compound & symmetry & method & remark & bulk modulus B_0 [GPa] & measured \\
\hline
Pd5Pt2 & C2/m & DFT-PBEsol & - & 229 & - \\
AuCu4Sc5 & P4/mmm & PET-OMAD-S (machine-learned potential) & - & 94 & - \\
Ba3CaO4 & Pm-3m & DFT-HSE06 & - & 83 & - \\
BrCl3I2Rb2Te & Cm & DFT-PBEsol & - & 10 & - \\
Cd5S4Se & R-3m & DFT-PBEsol & - & 81 & - \\
RbS2Te & P1 & DFT-r2SCAN & - & 16 & - \\
Co3IrRhRu2 & Pm & PET-OMat-S (machine-learned potential) & - & 216 & - \\
Fe4NiPd4 & I4/mmm & DFT-PBEsol & - & 196 & - \\
CaIn4Zn & Cmcm & MACE-MPA-0 (machine-learned potential) & - & 36 & - \\
AgAuHg2S2 & P-1 & DFT (LDA) & doubtful: it relaxed to a cell whose proportions differ from the given one's by over 8% & 47 & - \\
Ni9Si2Sb & P4/mmm & DFT-HSE06 & - & 216 & - \\
PSe2SiY4 & P2/m & PET-OMat-S (machine-learned potential) & - & 72 & - \\
Co2Pt6Ni & Fmmm & EAM (force field) & - & 249 & - \\
Fe7Zr6 & R-3m & PET-OMat-S (machine-learned potential) & - & 111 & - \\
Zr4N5 & I4/m & MACE-MPA-0 (machine-learned potential) & - & 182 & - \\
Mo3S3SeTe2 & Cm & r²SCAN+rVV10 & - & 51 & - \\
AlN2RuTi4 & P-6m2 & PET-OMAD-S (machine-learned potential) & - & 182 & - \\
CaINSr & R-3m & DFT-PBEsol & - & 51 & - \\
YLu2AlLa12O4 & Pmm2 & MACE-MPA-0 (machine-learned potential) & - & 56 & - \\
NaCl-type mercury(II) telluride & - & HISS & - & 58 & HgTe (zincblende, F-43m): bulk modulus 42.3 GPa \\
InGaSe2 & P4/mmm & GAM & - & 37 & - \\
Mn4Fe2Pt2PdNi & I4mm & PET-OMat-S (machine-learned potential) & - & 129 & - \\
Bi2CoLa4 & Cmmm & SevenNet-0 (machine-learned potential) & - & 46 & - \\
CaMg5Cu2 & Immm & PET-OMat-S (machine-learned potential) & - & 40 & - \\